Calculated properties

When C15 GdIr2 is calculated with r²SCAN, the K0 is 209 GPa.